DFT results

LAK gives indium-site lead (next to 4 As and 2 P) in In3P2As (I4/mmm) (doped with 16.7% lead) a D(E) averaged from about 0.4 eV below to about 0.4 eV above EF of 0.435 states/eV per atom.